Task: estimate the PBE result for Y6ScGaN8 [C2/m] (-3% uniaxial strain along [010]).
Answer: theoretical electronic band gap 0.29 eV

Q: What does vdW-DF2 give for L10 FePt [P4/mmm] (at a pressure of 5 GPa)?
A: The theoretical electronic band gap is 0.00 eV.